HSE predicts that Ba3O9Ru2Zr (P63/mmc) has a largest principal hole effective mass of 2.5 m0, a mdh* of 1.4 m0 and an effective DOS Nv (T = 300 K) of 4e+19 cm⁻³.
HSE06+SOC predicts that SrMg2Bi2 (P-3m1) has a largest principal hole effective mass of 0.32 m0, a mdh* of 0.38 m0 and an effective DOS Nv (T = 300 K) of 5.9e+18 cm⁻³.